Computed values

Compound	Symmetry	System	Functional	Volume [Å³ per atom]
InAl2NP2	I-4m2, tetragonal	-	LDA	17.3
Ni9GaAl2	P4/mmm, tetragonal	+1% axial strain in the [100] direction	SevenNet-l3i5 (machine-learned potential)	11.3
Mg5Zn2O7	C2/m, monoclinic	under biaxial strain of +1.5% in the (100) plane	PBE	10.0
HfGeSi4N8	R3m, rhombohedral	under biaxial strain of -3% in the (10-10) plane	PET-OMAD-S (machine-learned potential)	9.0
SnZrTi2O8	Pmm2, orthorhombic	3 GPa	rigid-ion Morse (force field)	11.4
ReMoO6	P4mm	-	PBE	13.8
CoZnO2	P3m1, trigonal	-	rigid-ion Morse (force field)	11.8
HfTa2Nb2C5	Cm, monoclinic	under biaxial strain of -0.8% in the (001) plane	PBEsol	11.1